MACE-MPA-0+D3(BJ) (machine-learned potential) run on ZnHgSSe [P3m1], ε_biax = -4.5% in the (10-10) plane, all other strains zero finished: strain energy Es = 49.43 meV per atom, mean in-plane stress (negative in compression) = -7.874 GPa
GGA-PBEsol run on NbIr [P4/mmm], +2% strain along [001], no Poisson relaxation (remark: doubtful) finished: strain energy Es = 8.265 meV per atom
GFN1-xTB (tight binding) run on Ga4NAs3 [Cm], +1.5% shear strain between [010] and [100] finished: strain energy Es = 0.374 meV per atom, shearing stress = 0.384 GPa
PET-MAD-S 1.6 (machine-learned potential) run on Lu4CuIn3 [P4/mmm], ε_biax = +2.4% in the (001) plane, all other strains zero finished: strain energy Es = 12.48 meV per atom, mean in-plane stress (negative in compression) = 3.433 GPa
GGA-PBEsol run on HgMg2S2Te [P3m1], uniaxial [0001] strain of +1% finished: strain energy Es = 0.447 meV per atom, uniaxial stress (tension positive) = 0.560 GPa
DFT-LDA run on ordered Sr0.75Ca0.25Se [Pm-3m], +3.38% shear deformation between [110] and [001] finished: strain energy Es = 2.376 meV per atom, shearing stress = 0.804 GPa
PET-MAD-S 1.6 (machine-learned potential) run on ordered GeSe0.5Te0.5, two-dimensional crystal, uniaxially strained by +3% along a shortest lattice vector, transverse dimensions unchanged (remark: doubtful: it relaxed to a cell whose proportions differ from the given one's by over 8%) finished: strain energy Es = 5.506 meV per atom, in-plane uniaxial stress (+ tensile, − compressive) = 1.179 N/m
GGA-PBEsol run on InGa6P4Sb3 [Cm], uniaxial [010] strain of +0.5% finished: strain energy Es = 0.151 meV per atom, uniaxial stress (tension positive) = 0.482 GPa
PET-OMAD-S (machine-learned potential) run on ordered CdS0.8Se0.2 [R3m], +0.5% isotropic strain within the (0001) plane finished: strain energy Es = 0.351 meV per atom, mean in-plane stress (negative in compression) = 0.456 GPa
SevenNet-l3i5 (machine-learned potential) run on AlB2-type chromium diboride, +1% strain along [0001], no Poisson relaxation finished: strain energy Es = 0.941 meV per atom, uniaxial stress (tension positive) = 3.919 GPa
GAM run on In3B2As5 [Imm2], +3% isotropic strain within the (100) plane finished: strain energy Es = 17.65 meV per atom, mean in-plane stress (negative in compression) = 3.947 GPa
SevenNet-0 (machine-learned potential) run on AgFeSnSe4 [Imma], +2% isotropic strain within the (001) plane finished: strain energy Es = 2.876 meV per atom, mean in-plane stress (negative in compression) = 1.010 GPa
PET-MAD-S 1.6 (machine-learned potential) run on Ti3Sn [Pm-3m], +2.25% shear deformation between [110] and [001] finished: strain energy Es = 1.711 meV per atom, shearing stress = 1.407 GPa
MACE-MPA-0 (machine-learned potential) run on Cs3Ag2I [P4/mmm], +3% strain along [100], no Poisson relaxation finished: strain energy Es = 2.285 meV per atom, uniaxial stress (tension positive) = 0.501 GPa
GFN1-xTB (tight binding) run on 4H-germanium [P6_3/mmc], uniaxial [0001] strain of +1% finished: strain energy Es = 0.798 meV per atom, uniaxial stress (tension positive) = 1.040 GPa
r2SCAN meta-GGA run on TiNi5Cu2 [I4/mmm], +1.6% isotropic strain within the (001) plane finished: strain energy Es = 2.238 meV per atom, mean in-plane stress (negative in compression) = 2.229 GPa